Calculated properties

formula, system, theory, energy of zero-point vibrations [eV], maximum harmonic vibrational wavenumber [cm-1]
gaseous ReO(OMe)⁻, "doublet, anion of: methoxooxorhenium", ωB97X-D3(BJ), 1.183, 3038